Computed values

When an O atom (neighbours Ga at 1.84 Å (which has 4 O), Zn at 1.94 Å (4 O), In at 2.14 Å (6 O); 3.08 Å from the defect) at an O vacancy (charge +2; the missing O was bonded to 1 Ga and 2 Zn; nearest metals Ga at 2.0 Å, Zn at 2.1 Å, Zn at 2.7 Å, Ga at 3.1 Å and Ga at 3.1 Å) in a-InGaZnO4 (cooling rate 3 K/ps) is calculated with r²SCAN with half a core hole (remark: such values missed their lab check; a learned potential made the glass; the structure isn't a minimum in HSE06; includes a lasting rearrangement of the glass), the chemical shift of the O K absorption edge onset vs. the same atom with the defect absent is -0.36 eV and the O K-edge absorption centroid shift relative to the same atom without the defect is -0.10 eV.
We ran r²SCAN+rVV10//rev-vdW-DF2 on Cu3Au-type TiZn3 (remark: not checked against measurements) and found that its Gibbs formation energy at 200 °C, harmonic phonons is -0.201 eV/atom, its Gibbs formation energy at 300 °C, harmonic phonons is -0.195 eV/atom and its Gibbs formation energy at 400 °C, harmonic phonons is -0.189 eV/atom.